- Ti2PdAu2 (space group Cmcm, orthorhombic), gold-197 Mössbauer spectra: DFT (r2SCAN) quadrupolar splitting for Au -1.36 mm/s, zz component of the Au electric-field-gradient tensor in its principal axis system -12.8 ×10²¹ V/m², asymmetry parameter of the electric field gradient at Au 0.07